Calculated properties

r2SCAN run on Mn replacing Si at the Ti-terminated TiN(111)/C54 TiSi2(001) coincidence interface, in place of Si, 1.1 Å from the interface plane, 1.38 nm² per solute atom, 7:19 surface-cell supercell match, 4.2° in-plane twist, strain of -3.1% and -3.6% applied to TiN, a < b < c (remark: not checked against measurements; an idealized interface, with no sites tried inside the TiN; may depend strongly on the coverage; the host has moments that may be an artifact; the interface was relaxed in a higher electronic state) finished: segregation energy relative to a substitutional site in bulk TiSi2 (negative = favorable segregation) = -0.88 eV
PBEsol run on As substituting for Si at the metastable form of the coincidence interface of C54 TiSi2(001) with N-terminated wurtzite AlN(000-1), one solute atom in 0.79 nm², cells matched 4:9 at the surfaces, in-plane twist 0.1°, AlN strains 2.5% and 1.9%, abc setting ordered shortest to longest (remark: not checked against measurements; an idealized interface, with no sites tried inside the AlN; the clean interface may be only metastable) finished: energy change on moving the solute from a substitutional site in bulk TiSi2 to the most stable segregation site = -0.14 eV
r2SCAN run on Ti-site Ta at the (131) twin boundary in the C54 phase of TiSi2, substituting on the most compressed Ti site, one solute atom per 0.73 nm², with a the shortest axis and c the longest (remark: not checked against measurements) finished: segregation energy relative to a substitutional site in bulk TiSi2 (negative = favorable segregation) = 0.13 eV
r²SCAN+rVV10 run on substitutional Sb on a Si site at the C54 TiSi2(001)/bilayer graphene coincidence interface, substituting for Si 1.5 Å from the interface plane, one solute atom per 0.59 nm², matched at 1:4 surface cells, rotated by 0.1°, graphene strained by -2.8% and -3.4%, with a the shortest axis and c the longest (remark: not checked against measurements; an idealized interface, with no sites tried inside the graphene) finished: segregation energy relative to a substitutional site in bulk TiSi2 (negative = favorable segregation) = -0.52 eV
PBEsol run on substitutional P on a Ti site at the C54 TiSi2(001)/Ru(0001) coincidence interface, 0.79 nm² of interface per impurity atom, 1:3 surface cell coincidence, in-plane misorientation 29.9°, Ru slab strained by 2% and 1.4%, a axis shortest and c axis longest (remark: not checked against measurements; an idealized interface, with no sites tried inside the Ru) finished: energy change on moving the solute from a substitutional site in bulk TiSi2 to the most stable segregation site = -2.08 eV
r2SCAN run on Ti-site W at the coherently matched interface of TiSi2(001) (C54 structure) with SiO2(0001) (α-quartz, O termination), substituting on the most compressed Ti site, one solute atom per 0.59 nm², matched at 1:1 surface cells, rotated by 0.1°, SiO2 strained by -2.9% and -3.4%, with a the shortest axis and c the longest (remark: not checked against measurements; an idealized interface, with no sites tried inside the SiO2) finished: segregation energy relative to a substitutional site in bulk TiSi2 (negative = favorable segregation) = 1.86 eV
PBEsol run on Cl substituting for Si at the coincidence interface of C54 TiSi2(001) with bcc Ta(110), one solute atom per 1.18 nm², matched at 6:15 surface cells, rotated by 10.7°, Ta strained by 1.6% and 0.2%, with a the shortest axis and c the longest (remark: not checked against measurements; an idealized interface, with no sites tried inside the Ta) finished: energy change on moving the solute from a substitutional site in bulk TiSi2 to the most stable segregation site = -0.84 eV
r2SCAN run on Ru substituting for Ti at the coincidence interface of C54 TiSi2(001) with Si-terminated 3C-SiC(111), substituting for Ti 3.4 Å from the interface plane, one solute atom per 0.59 nm², matched at 3:7 surface cells, rotated by 10.7°, SiC strained by 1.6% and 1%, with a the shortest axis and c the longest (remark: not checked against measurements; an idealized interface, with no sites tried inside the SiC) finished: segregation energy relative to a substitutional site in bulk TiSi2 (negative = favorable segregation) = -0.51 eV